Relaxed structures from a DFT study of W on Ge's site at the 90° Shockley partial in Ge (Fd-3m)

They can include metastable forms and reference structures, such as a clean host or a free molecule. Learned potentials proposed many of the starting structures, and made any amorphous part.

The defect in the dipole's cell (Ge575W, net moment 2 μB), relaxed in r2SCAN:
576
Lattice="19.6782 -19.7375 0.0104 21.9969 19.7375 -0.0297 0 0 16.0607" pbc="T T T"
Ge 20.495 -16.857 0.007
Ge 22.777 -16.016 0.008
Ge 22.689 -13.557 0.006
Ge 18.027 -12.758 0.004
Ge 24.969 -12.687 0.005
Ge 11.001 -10.31 0.007
Ge 18.009 -10.286 0.005
Ge 24.95 -10.243 0.004
Ge 20.336 -9.458 0.005
Ge 20.377 -6.993 0.007
Ge 27.284 -6.977 0
Ge 15.732 -6.168 0
Ge 22.705 -6.163 0.005
Ge 29.592 -6.169 0.023
Ge 8.611 -6.145 0.005
Ge 36.351 -3.846 0.011
Ge 15.839 -3.696 0.002
Ge 22.821 -3.701 0.007
Ge 29.656 -3.718 0.032
Ge 3.828 -2.875 0.015
Ge 18.213 -2.884 0.004
Ge 25.155 -2.869 0.001
Ge 18.528 -0.431 0.011
Ge 1.121 0.414 0.021
Ge 20.865 0.412 -0.007
Ge 35.447 2.769 0.014
Ge 21.146 2.865 0.003
Ge 14.352 3.018 0.017
Ge 30.549 3.61 0.037
Ge 23.489 3.701 0.003
Ge 16.656 3.761 0.005
Ge 30.617 6.108 0.013
Ge 16.715 6.197 0.008
Ge 23.599 6.163 -0.001
Ge 32.97 6.913 -0.006
Ge 19.022 6.996 0
Ge 25.937 6.981 0.002
Ge 19.046 9.442 0.003
Ge 25.974 9.449 -0.005
Ge 12.154 9.46 -0.011
Ge 14.455 10.25 0.027
Ge 21.347 10.276 -0.008
Ge 28.306 10.269 0.006
Ge 21.315 12.733 -0.011
Ge 28.286 12.745 -0.009
Ge 16.73 13.466 -0.006
Ge 23.618 13.563 -0.016
Ge 23.523 16.023 -0.02
Ge 3.489 -0.413 0.075
Ge 7.948 0.451 0.067
Ge 14.432 12.681 0.063
Ge 31.963 -2.927 0.162
Ge 13.926 0.639 0.276
Ge 32.568 -0.56 0.622
Ge 11.604 0.648 1.304
Ge 34.788 -0.677 1.811
Ge 11.036 3.001 1.84
Ge 12.199 -6.088 1.939
Ge 12.237 -3.581 1.872
Ge 39.308 0.399 1.943
Ge 8.71 7.073 1.937
Ge 17.012 -16.871 2.004
Ge 19.314 -16.024 2.009
Ge 19.218 -13.566 2.01
Ge 26.119 -13.523 1.997
Ge 14.489 -12.808 2.013
Ge 21.524 -12.736 2.009
Ge 14.496 -10.308 2.005
Ge 21.498 -10.277 2.009
Ge 28.374 -10.243 1.984
Ge 16.836 -9.471 2.016
Ge 30.688 -9.489 2.005
Ge 9.833 -9.445 2.02
Ge 23.803 -9.438 2.012
Ge 30.684 -7.069 2.015
Ge 16.877 -6.99 2.019
Ge 23.84 -6.986 2.013
Ge 9.844 -6.932 2.006
Ge 19.224 -6.174 2.017
Ge 26.151 -6.163 2.007
Ge 5.033 -3.684 2.027
Ge 19.337 -3.706 2.022
Ge 26.254 -3.709 2.011
Ge 35.236 -3.059 2.031
Ge 21.689 -2.878 2.012
Ge 28.567 -2.903 2.045
Ge 7.356 -2.825 2.039
Ge 14.684 -2.821 1.987
Ge 21.975 -0.423 1.997
Ge 28.828 -0.44 1.978
Ge 17.497 0.418 2.042
Ge 24.345 0.408 1.951
Ge 4.257 2.889 2.008
Ge 17.713 2.876 2.018
Ge 24.639 2.862 2.003
Ge 34.126 3.517 2.016
Ge 20.035 3.697 2.014
Ge 27.022 3.659 2.005
Ge 6.502 3.772 1.976
Ge 13.265 3.897 1.998
Ge 34.144 6.04 1.995
Ge 27.108 6.137 2.001
Ge 20.14 6.153 2.008
Ge 13.291 6.303 2.012
Ge 29.468 6.931 2.041
Ge 15.602 7.031 2.017
Ge 22.457 6.991 2.006
Ge 29.497 9.434 2.011
Ge 15.606 9.458 2.031
Ge 22.495 9.453 2.003
Ge 17.904 10.261 2.013
Ge 24.814 10.283 2
Ge 17.872 12.7 2.016
Ge 24.793 12.749 1.996
Ge 20.15 13.553 1.994
Ge 27.113 13.585 1.998
Ge 20.051 16.007 1.987
Ge 22.328 16.846 1.982
Ge 21.98 19.304 1.972
Ge 32.969 -6.273 2.104
Ge 15.181 -0.388 2.086
Ge 4.665 0.437 2.079
Ge 31.672 2.752 2.093
Ge 32.958 -3.847 2.171
Ge 7.081 -0.354 2.192
Ge 31.14 0.328 2.4
Ge 11.742 -0.358 3.608
Ge 11.134 -2.767 3.907
Ge 38.179 -0.448 3.936
Ge 35.78 0.343 3.856
Ge 9.881 3.858 3.86
Ge 9.866 6.281 3.921
Ge 20.495 -16.853 4.017
Ge 22.777 -16.011 4.022
Ge 15.719 -13.589 4.014
Ge 22.681 -13.56 4.018
Ge 18.04 -12.755 4.018
Ge 24.97 -12.726 4.014
Ge 11.003 -10.307 4.024
Ge 18.019 -10.287 4.018
Ge 24.937 -10.282 4.015
Ge 20.342 -9.462 4.018
Ge 27.23 -9.46 4
Ge 13.332 -9.434 4.004
Ge 20.382 -6.999 4.019
Ge 27.239 -7.032 4.015
Ge 13.353 -6.928 3.982
Ge 29.548 -6.298 4.02
Ge 22.703 -6.166 4.019
Ge 8.683 -6.058 4.025
Ge 15.717 -6.135 4.025
Ge 29.579 -3.891 4.036
Ge 15.796 -3.652 4.034
Ge 22.815 -3.708 4.017
Ge 8.673 -3.534 4.018
Ge 3.798 -2.881 4.021
Ge 18.193 -2.868 4.032
Ge 25.138 -2.882 4.015
Ge 3.46 -0.42 4.019
Ge 25.364 -0.425 3.996
Ge 1.125 0.421 3.985
Ge 20.883 0.409 4.043
Ge 27.679 0.383 3.955
Ge 28.15 2.818 4.038
Ge 35.475 2.812 3.981
Ge 14.286 2.907 3.982
Ge 21.158 2.864 4.019
Ge 7.615 3.019 4.011
Ge 16.598 3.707 4.02
Ge 23.502 3.698 4.01
Ge 37.794 3.679 3.979
Ge 16.69 6.161 4.023
Ge 23.611 6.165 4.008
Ge 32.986 6.921 4.01
Ge 19.003 6.971 4.014
Ge 25.953 6.987 4.005
Ge 12.154 7.075 4.017
Ge 19.036 9.42 4.013
Ge 12.148 9.494 4.026
Ge 25.995 9.465 4.002
Ge 14.461 10.248 4.044
Ge 21.334 10.268 4.008
Ge 28.333 10.303 4.009
Ge 21.305 12.726 4.002
Ge 28.336 12.798 3.999
Ge 16.725 13.501 4.032
Ge 23.605 13.556 3.998
Ge 23.503 16.013 3.99
Ge 18.903 16.838 3.999
Ge 36.347 -3.8 4.057
Ge 18.509 -0.415 4.091
Ge 14.037 0.443 4.065
Ge 30.591 3.577 4.134
Ge 30.631 6.082 4.074
Ge 14.446 12.671 4.08
Ge 31.811 -3.001 4.199
Ge 8.048 0.631 4.294
Ge 31.251 -0.647 4.724
Ge 10.357 0.641 5.338
Ge 28.937 -0.633 5.77
Ge 39.364 0.408 5.927
Ge 10.914 2.984 5.869
Ge 17.01 -16.868 6.022
Ge 19.312 -16.029 6.028
Ge 19.218 -13.569 6.029
Ge 26.115 -13.507 6.037
Ge 14.546 -12.745 6.022
Ge 21.523 -12.742 6.029
Ge 14.526 -10.266 6.01
Ge 21.492 -10.284 6.03
Ge 28.382 -10.253 6.004
Ge 23.796 -9.455 6.024
Ge 30.682 -9.455 6.042
Ge 9.834 -9.445 6.033
Ge 16.86 -9.449 6.023
Ge 16.896 -6.98 6.022
Ge 23.823 -7.006 6.029
Ge 9.844 -6.939 6.03
Ge 19.239 -6.169 6.027
Ge 26.129 -6.198 6.024
Ge 12.194 -6.094 6.007
Ge 26.197 -3.761 6.03
Ge 5.015 -3.702 6.017
Ge 19.354 -3.707 6.028
Ge 12.225 -3.59 5.983
Ge 28.5 -3.012 6.021
Ge 21.705 -2.876 6.029
Ge 35.177 -2.931 6.031
Ge 7.319 -2.821 6.013
Ge 34.895 -0.462 5.963
Ge 22.003 -0.424 6.044
Ge 24.342 0.42 6.031
Ge 4.26 2.901 6.02
Ge 17.697 2.868 6.029
Ge 24.63 2.875 6.025
Ge 13.225 3.743 5.999
Ge 20.027 3.688 6.02
Ge 26.999 3.689 6.023
Ge 34.304 3.66 6.024
Ge 6.511 3.795 6.038
Ge 20.136 6.147 6.019
Ge 34.224 6.137 6.01
Ge 13.259 6.19 6.01
Ge 27.1 6.159 6.02
Ge 15.566 6.989 6.031
Ge 22.456 6.982 6.013
Ge 29.453 6.971 6.043
Ge 8.725 7.051 5.957
Ge 15.588 9.431 6.049
Ge 22.494 9.445 6.011
Ge 29.491 9.458 6.022
Ge 17.896 10.23 6.021
Ge 24.812 10.272 6.008
Ge 17.877 12.669 6.017
Ge 24.787 12.738 6.002
Ge 20.151 13.548 6.009
Ge 27.103 13.572 6.001
Ge 20.067 16.006 6.004
Ge 22.344 16.85 6.001
Ge 22.045 19.317 5.973
Ge 30.68 -7.033 6.054
Ge 32.98 -6.262 6.098
Ge 14.639 -2.819 6.068
Ge 6.798 -0.383 6.119
Ge 4.491 0.433 6.053
Ge 17.328 0.423 6.101
Ge 31.979 2.799 6.122
Ge 32.956 -3.839 6.165
Ge 14.899 -0.35 6.205
Ge 32.618 0.388 6.449
Ge 10.225 -0.389 7.617
Ge 10.854 -2.802 7.913
Ge 27.992 0.35 7.89
Ge 36.056 0.377 7.914
Ge 9.882 3.845 7.911
Ge 20.499 -16.855 8.037
Ge 22.78 -16.015 8.038
Ge 15.73 -13.569 8.036
Ge 22.69 -13.557 8.038
Ge 18.048 -12.738 8.039
Ge 24.969 -12.688 8.037
Ge 11.006 -10.299 8.042
Ge 18.021 -10.27 8.038
Ge 24.948 -10.245 8.036
Ge 13.344 -9.457 8.02
Ge 20.345 -9.449 8.038
Ge 27.25 -9.424 8.013
Ge 13.38 -6.968 7.998
Ge 20.383 -6.986 8.041
Ge 27.278 -6.982 8.033
Ge 15.736 -6.162 8.032
Ge 22.71 -6.16 8.04
Ge 8.612 -6.143 8.034
Ge 36.338 -3.816 8.001
Ge 8.53 -3.666 8.024
Ge 15.842 -3.692 8.034
Ge 22.824 -3.698 8.043
Ge 3.832 -2.874 8.043
Ge 18.217 -2.882 8.036
Ge 25.159 -2.871 8.04
Ge 18.534 -0.43 8.046
Ge 25.556 -0.428 7.979
Ge 38.354 -0.444 7.963
Ge 1.136 0.416 8.05
Ge 20.874 0.411 8.032
Ge 28.204 2.822 7.987
Ge 35.516 2.812 8.033
Ge 7.664 2.921 8.021
Ge 21.142 2.864 8.031
Ge 14.35 3.017 8.047
Ge 23.482 3.701 8.025
Ge 37.819 3.701 8.017
Ge 16.653 3.76 8.035
Ge 30.64 6.098 8.03
Ge 16.713 6.196 8.037
Ge 23.597 6.163 8.025
Ge 9.858 6.268 7.967
Ge 32.992 6.933 8.014
Ge 12.157 7.043 8.012
Ge 19.022 6.991 8.028
Ge 25.934 6.984 8.022
Ge 19.049 9.435 8.027
Ge 12.154 9.467 8.024
Ge 25.973 9.452 8.02
Ge 21.348 10.275 8.019
Ge 28.302 10.28 8.022
Ge 21.32 12.731 8.014
Ge 28.284 12.753 8.014
Ge 16.728 13.489 8.01
Ge 23.621 13.564 8.012
Ge 23.53 16.024 8.008
Ge 18.903 16.826 8.005
Ge 29.585 -6.177 8.059
Ge 29.627 -3.729 8.072
Ge 3.498 -0.411 8.104
Ge 7.943 0.451 8.095
Ge 30.614 3.596 8.05
Ge 14.455 10.259 8.059
Ge 14.434 12.694 8.098
Ge 31.939 -2.97 8.216
Ge 13.924 0.638 8.306
Ge 32.498 -0.622 8.745
Ge 11.601 0.648 9.334
Ge 34.826 -0.662 9.727
Ge 12.236 -3.579 9.903
Ge 11.035 3 9.87
Ge 17.041 -16.865 10.039
Ge 19.333 -16.017 10.047
Ge 19.227 -13.56 10.045
Ge 26.121 -13.52 10.029
Ge 14.496 -12.8 10.042
Ge 21.531 -12.73 10.044
Ge 14.499 -10.302 10.036
Ge 21.504 -10.272 10.043
Ge 28.378 -10.236 10.018
Ge 16.839 -9.467 10.048
Ge 30.689 -9.477 10.041
Ge 9.833 -9.441 10.05
Ge 23.809 -9.432 10.046
Ge 23.847 -6.98 10.047
Ge 9.844 -6.929 10.039
Ge 26.159 -6.154 10.043
Ge 12.199 -6.086 9.971
Ge 35.237 -3.05 10.024
Ge 21.694 -2.875 10.049
Ge 14.683 -2.82 10.018
Ge 21.996 -0.421 10.035
Ge 28.881 -0.431 10.038
Ge 24.379 0.406 9.992
Ge 39.381 0.41 9.989
Ge 4.259 2.89 10.04
Ge 17.712 2.876 10.047
Ge 24.636 2.864 10.017
Ge 34.157 3.521 10.031
Ge 20.035 3.698 10.042
Ge 27.012 3.662 9.997
Ge 6.503 3.774 10.008
Ge 13.264 3.896 10.028
Ge 34.155 6.043 10.017
Ge 27.106 6.142 10.015
Ge 20.14 6.153 10.037
Ge 13.291 6.302 10.042
Ge 15.602 7.03 10.046
Ge 22.457 6.992 10.033
Ge 29.457 6.966 10.027
Ge 8.712 7.077 9.97
Ge 22.495 9.453 10.031
Ge 29.49 9.456 10.023
Ge 17.907 10.255 10.031
Ge 24.815 10.283 10.027
Ge 17.879 12.692 10.021
Ge 24.794 12.749 10.025
Ge 20.158 13.543 10.022
Ge 27.113 13.585 10.026
Ge 20.066 15.993 10.006
Ge 22.339 16.843 10.012
Ge 22.027 19.305 10.018
Ge 30.69 -7.053 10.055
Ge 16.88 -6.986 10.052
Ge 32.976 -6.26 10.146
Ge 19.227 -6.171 10.05
Ge 5.034 -3.684 10.058
Ge 19.34 -3.703 10.056
Ge 26.266 -3.7 10.051
Ge 28.582 -2.888 10.095
Ge 7.357 -2.825 10.069
Ge 15.179 -0.388 10.116
Ge 4.668 0.438 10.113
Ge 17.495 0.419 10.072
Ge 31.696 2.769 10.118
Ge 15.608 9.456 10.058
Ge 32.961 -3.831 10.241
Ge 7.082 -0.353 10.223
Ge 31.18 0.364 10.551
Ge 11.74 -0.358 11.638
Ge 35.784 0.281 11.827
Ge 11.132 -2.767 11.938
Ge 38.2 -0.465 11.932
Ge 9.881 3.857 11.891
Ge 15.707 -13.607 12.043
Ge 24.979 -12.713 12.047
Ge 18.015 -10.293 12.049
Ge 24.952 -10.264 12.048
Ge 13.328 -9.438 12.035
Ge 27.247 -9.432 12.033
Ge 27.272 -6.994 12.049
Ge 13.351 -6.93 12.014
Ge 36.376 -3.838 12.031
Ge 8.671 -3.534 12.05
Ge 25.415 -0.42 12.042
Ge 1.145 0.423 12.033
Ge 27.752 0.387 12.024
Ge 28.103 2.843 12.041
Ge 35.475 2.757 11.997
Ge 14.287 2.906 12.012
Ge 21.159 2.866 12.046
Ge 7.615 3.019 12.042
Ge 16.6 3.707 12.05
Ge 23.504 3.699 12.033
Ge 30.483 3.692 12.046
Ge 37.789 3.661 12.004
Ge 23.611 6.166 12.035
Ge 9.867 6.28 11.952
Ge 32.972 6.908 12.026
Ge 19.004 6.973 12.043
Ge 25.953 6.988 12.027
Ge 12.154 7.073 12.046
Ge 19.036 9.423 12.04
Ge 25.993 9.466 12.029
Ge 21.337 10.264 12.039
Ge 28.331 10.304 12.035
Ge 21.308 12.721 12.033
Ge 28.334 12.798 12.029
Ge 16.737 13.472 12.037
Ge 23.608 13.552 12.03
Ge 23.505 16.009 12.023
Ge 18.923 16.825 12.014
Ge 20.507 -16.851 12.054
Ge 22.786 -16.005 12.058
Ge 22.69 -13.552 12.051
Ge 18.031 -12.762 12.051
Ge 11.001 -10.313 12.057
Ge 20.34 -9.463 12.05
Ge 20.384 -7 12.052
Ge 22.707 -6.162 12.053
Ge 29.583 -6.229 12.059
Ge 8.681 -6.056 12.056
Ge 15.714 -6.137 12.057
Ge 29.658 -3.803 12.085
Ge 15.793 -3.654 12.066
Ge 22.823 -3.704 12.052
Ge 3.8 -2.885 12.056
Ge 18.19 -2.868 12.063
Ge 25.151 -2.873 12.052
Ge 3.473 -0.422 12.061
Ge 18.507 -0.414 12.119
Ge 14.035 0.443 12.095
Ge 20.883 0.411 12.069
Ge 16.692 6.16 12.052
Ge 30.594 6.16 12.064
Ge 12.15 9.492 12.055
Ge 14.464 10.241 12.073
Ge 14.451 12.662 12.11
Ge 31.88 -2.834 12.264
Ge 8.047 0.63 12.327
Ge 31.575 -0.377 12.988
Ge 10.357 0.641 13.37
Ge 34.84 -0.708 13.851
Ge 29.092 -0.544 13.856
Ge 39.344 0.399 13.939
Ge 10.915 2.983 13.899
Ge 17.004 -16.878 14.042
Ge 14.491 -12.813 14.047
Ge 14.495 -10.311 14.038
Ge 28.382 -10.254 14.033
Ge 12.192 -6.095 14.037
Ge 12.223 -3.591 14.013
Ge 35.229 -3.095 14.043
Ge 7.317 -2.822 14.046
Ge 31.633 2.774 14.009
Ge 34.194 3.501 14.021
Ge 13.226 3.742 14.029
Ge 34.143 6.044 14.042
Ge 13.261 6.188 14.038
Ge 27.09 6.166 14.049
Ge 22.459 6.981 14.045
Ge 8.726 7.051 13.987
Ge 22.494 9.443 14.044
Ge 24.815 10.268 14.041
Ge 17.877 12.669 14.046
Ge 24.787 12.734 14.036
Ge 20.151 13.543 14.041
Ge 27.104 13.565 14.036
Ge 20.064 16 14.033
Ge 22.341 16.847 14.032
Ge 22.034 19.313 14.005
Ge 19.309 -16.033 14.06
Ge 19.215 -13.572 14.059
Ge 26.117 -13.507 14.068
Ge 21.523 -12.739 14.06
Ge 21.497 -10.28 14.06
Ge 16.837 -9.478 14.052
Ge 30.68 -9.459 14.069
Ge 9.829 -9.448 14.062
Ge 23.803 -9.443 14.054
Ge 16.882 -7 14.051
Ge 23.84 -6.991 14.059
Ge 30.68 -7.038 14.082
Ge 9.843 -6.94 14.06
Ge 32.977 -6.278 14.125
Ge 19.229 -6.18 14.056
Ge 26.151 -6.167 14.054
Ge 5.015 -3.707 14.053
Ge 19.347 -3.715 14.056
Ge 26.242 -3.721 14.061
Ge 21.698 -2.879 14.058
Ge 28.552 -2.931 14.057
Ge 14.637 -2.819 14.098
Ge 21.998 -0.426 14.068
Ge 4.497 0.433 14.092
Ge 17.324 0.424 14.128
Ge 24.336 0.42 14.052
Ge 4.264 2.901 14.054
Ge 17.7 2.869 14.06
Ge 24.62 2.876 14.054
Ge 20.031 3.691 14.051
Ge 26.983 3.699 14.052
Ge 6.513 3.795 14.07
Ge 20.137 6.152 14.051
Ge 15.568 6.986 14.061
Ge 29.44 6.981 14.076
Ge 15.59 9.425 14.078
Ge 29.484 9.465 14.055
Ge 17.896 10.23 14.051
Ge 32.954 -3.859 14.185
Ge 6.801 -0.384 14.155
Ge 14.896 -0.35 14.234
W 33.148 0.897 14.655
Ge 10.228 -0.39 15.649
Ge 10.853 -2.803 15.944
Ge 38.271 -0.444 15.946
Ge 35.891 0.305 15.94
Ge 27.955 0.358 15.908
Ge 9.883 3.844 15.941
Ge 13.337 -9.468 16.049
Ge 27.252 -9.42 16.041
Ge 13.377 -6.975 16.026
Ge 25.531 -0.424 16.005
Ge 28.156 2.826 16.034
Ge 37.785 3.668 16.03
Ge 9.859 6.266 15.996
Ge 12.158 7.039 16.04
Ge 18.897 16.83 16.032
Ge 15.699 -13.597 16.06
Ge 8.53 -3.667 16.055
Ge 7.667 2.92 16.053
